{"compound": "monoclinic HfO2", "space_group": "P21/c", "system": "Ta on Hf's site, charge +1, no free-carrier scattering, 1e20 defects/cm³, 300 K, relaxation-time approximation", "method": "PBEsol (partly with r2SCAN force constants) + T-matrix and Boltzmann transport", "remark": "the same calculation in r2SCAN missed its lab check on dopants that give free carriers; the defect's scattering is probably a little low; the change in the bonds probably reaches beyond the atoms calculated; the host's anharmonic force constants fit less well than usual", "phonon frequency at 50% thermal conductivity accumulation [THz]": 2.3, "phonon MFP Λ at κ_cum/κ_L = 50% [nm]": 42}
{"compound": "bare TiSi2(001) in the C54 phase", "system": "reaction Hf(NMe2)4 → Hf(NMe2)3* + NMe2* (Hf(NMe2)4 = tetrakis(dimethylamido)hafnium), lateral cell area: 1.57 nm²", "method": "rev-vdW-DF2//r2SCAN+rVV10", "remark": "r2SCAN+rVV10 missed its lab check on barriers; the slab has a lower form", "barrier height measured from the adsorbed state [eV]": 0.58, "apparent barrier (transition state vs. separated reactants) [eV]": -2.61}
{"compound": "GaS monolayer supported on a polar α-In2Se3-like Ga2S3 monolayer", "system": "GaS (1×1) on the four-coordinate face of the polar monolayer (1×1), the latter strained to match and polarized toward the interface", "method": "HSE06 on r2SCAN+rVV10 geometries", "remark": "not checked against measurements", "VBM with respect to the top-side vacuum level (at 0.31 of the way from Γ to M) [eV]": -5.809, "layer 1 character of the valence-band maximum (bottom layer = 1) [%]": 100, "layer 2 character of the valence-band maximum (bottom layer = 1) [%]": 0.00, "E_CBM at M w.r.t. the vacuum above the top surface [eV]": -3.582, "layer-projected weight of the conduction band minimum (CBM) on layer 1 from the bottom [%]": 8, "layer-projected weight of the conduction band minimum (CBM) on layer 2 from the bottom [%]": 92}
{"compound": "α-cristobalite SiO2(101) surface with 4.9 single silanol groups per nm²", "system": "band of the O-H stretch of OH bonded to Si (the higher in wavenumber of 2 such; one mode per cell) at the reacting site after the step O-H* + SiH2I2 → O-SiH2I* + HI, lateral cell size 1.6 nm²", "method": "r2SCAN+rVV10", "remark": "the product may have lower forms", "d_avg of the bonds involved in the stretching mode [angstrom]": 0.960, "Cartesian spring constant between the bonded atoms along the internuclear axis [eV/Å²]": 50.4}
{"compound": "CH3CCH–MoSi2(110) adsorption system (tetragonal substrate, molybdenum/silicon surface termination)", "method": "rev-vdW-DF2", "change in zero-point vibrational energy (ZPVE) upon adsorption [eV]": 0.08, "Bader charge on the adsorbate (net) [e]": -1.62, "adsorption-induced work function shift Δφ for a surface area of 1.25 nm² per adsorbate [eV]": -0.21, "highest harmonic vibrational frequency of the adsorbate [cm-1]": 2998}
{"compound": "SiO2 on Si(001) under 1.5% biaxial compression", "system": "Si atom (bonded to 1 H at 1.46 Å, 1 O at 1.64 Å and 2 Si at 2.32 to 2.34 Å; 0.7 Å into the Si from the interface) in a stack", "method": "r2SCAN ΔSCF on HSE06 geometries", "remark": "atoms' shifts narrowly missed their lab check; one small model of the interface; the frozen core made Si's shifts 12% too large in test molecules", "Si 2p XPS peak shift towards higher binding energy from the average position inside the elemental silicon [eV]": 1.03}
{"compound": "SiCl(a) → Cl(a) + Si(a) on the Mo5Si3(110) surface terminated by Si", "method": "harmonic transition-state theory on r2SCAN+rVV10//rev-vdW-DF2", "remark": "the same calculation in rev-vdW-DF2 missed its lab check on barriers; the saddle is mainly another motion than the bond's breaking", "decadic logarithm of the forward rate coefficient in s⁻¹ at 200 °C": 1.2, "decadic logarithm of the forward rate coefficient in s⁻¹ at 300 °C": 3.2, "decadic logarithm of the forward rate coefficient in s⁻¹ at 400 °C": 4.6, "log10 of the backward rate constant in site⁻¹ s⁻¹ at 300 °C and unit coverages": 2.4}
{"compound": "reaction HF⁺(g) → F⁺(g) + H(g)", "method": "ωB97M-V//ωB97X-D3(BJ)", "remark": "not checked against measurements", "dissociation energy D_0 [eV]": 7.31}
{"compound": "4H-silicon carbide", "system": "C(Si)–H(i), 4H polytype, charge state -1, point group Cs", "method": "HSE06 at r2SCAN's lattice", "C-H bond distance at the defect site [angstrom]": 1.097}
{"compound": "(B, La)-codoped w-AlN with B on 4.17% and La on 4.17% of cation sites", "system": "fully relaxed, single Al44B2La2N48 SQS, single domain", "method": "DFT (LDA)", "remark": "not checked against measurements", "piezoelectric stress constant e33 [C m⁻²]": 1.72, "piezoelectric stress constant e31 [C m⁻²]": -0.63, "piezoelectric stress constant e15 [C m⁻²]": -0.47, "e31,f piezoelectric coefficient of a substrate-clamped film [C m⁻²]": -1.20}
{"compound": "low-density a-InGaZnO4 (ρ = 5.53 g/cm³)", "system": "O atom (bonded to 1 In and 2 Ga at 1.87 to 2.07 Å), pristine structure from quench run 5", "method": "LAK on r2SCAN geometries", "remark": "such values missed their lab check; a learned potential made the glass", "C_Q(¹⁷O) [MHz]": 4.84}
{"compound": "(0001) surface of β-Si3N4 covered by 6.0 NH2 and 6.0 NH per nm²", "system": "reaction N-BCl2* + NH3 → N-BCl(NH2)* + HCl (co-reactant's ligand exchange; following N-H* + BCl3 → N-BCl2* + HCl; the grafted B is bonded to one NH of the surface), 1.50 nm² slab cell", "method": "transition-state theory on ωB97M-V//r2SCAN+rVV10", "remark": "r2SCAN+rVV10 missed its lab check on barriers; the products lie above the transition state", "lg(r/s⁻¹) per free surface site, gas → TS, 1 Torr, 300 °C": 4.6, "lg(r/s⁻¹) per free surface site, gas → TS, 1 Torr, 400 °C": 4.1, "log10[k(100 °C)/s⁻¹], starting from the adsorbed state": 8.0, "log10[k(200 °C)/s⁻¹], starting from the adsorbed state": 9.1, "log10[k(300 °C)/s⁻¹], starting from the adsorbed state": 9.8, "log10[k(400 °C)/s⁻¹], starting from the adsorbed state": 10.3}